Computed values

1. Ti2Al3Ag3 [Pm]: hybrid DFT (HSE06) (remark: doubtful: the cells may differ in a second way, such as a distortion that only some of them made, so their differences needn't come from the stated change) density of states within about 0.4 eV of the Fermi energy 0.412 states/eV per atom, ω_max(Γ) of the simulation cell 333.3 cm-1
2. PbNa2I4 [Cmmm]: DFT (PBEsol) low-frequency dielectric constant 10.1
3. AlNi2Pd [P4/mmm], at 2.5 GPa: EAM (force field) volume per atom 13.2 Å³ per atom
4. HfS2 [R-3m], +1% uniaxial strain along [0001]: GW (G0W0 from r2SCAN) theoretical smallest direct gap 3.381 eV
5. BeMg3H4F4 [C2]: DFT (r2SCAN) (remark: doubtful) orientationally averaged effective hole mass (harmonic average) 3.057 m0
6. ZnCa3O4 [Cmmm]: rigid-ion Morse (force field) volume per atom 12.6 Å³ per atom
7. Mn3Mg3Se4Te2 [P3m1]: DFT-LDA (remark: not the ground state; doubtful: it includes the strain energy of another functional's geometry) formation energy per atom -0.41 eV per atom
8. MnFe [Pm-3m]: HSE12 density of states within about 0.2 eV of the Fermi energy 0.508 states/eV per atom, spin polarisation in the vicinity of the Fermi level -55.12 %, largest single-site spin moment (m_max) 4.177 Bohr magnetons
9. AgRb3I2 [Immm]: DFT (PBEsol) volume per atom 47.8 Å³ per atom
10. RhSc2AlS6 [R-3]: DFT (PBEsol) (remark: doubtful) low-frequency dielectric constant 22.1
11. CaRhN [P42/mmc]: PET-OMAD-S (machine-learned potential) Voigt–Reuss–Hill shear modulus 48.25 GPa, Hill Young's modulus E_H 124.5 GPa, elastic stiffness constant C11 355.4 GPa, elastic stiffness constant C12 71.81 GPa, elastic stiffness constant C13 71.32 GPa, elastic stiffness constant C33 64.17 GPa
12. La4As3Sb [Cmmm]: DFT (r2SCAN) theoretical bandgap 0.00 eV
13. β-TeO3, -0.8% uniaxial strain along [0001]: G0W0+BSE refractive index at λ = 589 nm from the Bethe–Salpeter equation 2.070
14. ThSrBr6 [R-3], on the lattice of SrThCl6: DFT (r2SCAN) (remark: without LO-TO splitting) highest phonon wavenumber at q = 0 (without LO–TO splitting) 201 cm-1
15. HfCo2Au [P4/mmm]: DFT (PBEsol) (remark: without LO-TO splitting) highest phonon wavenumber at q = 0 (without LO–TO splitting) 251 cm-1
16. BeNa2GeSe3S [P1], -1.5% biaxial strain in the (001) plane: hybrid DFT (HSE06) theoretical bandgap 3.21 eV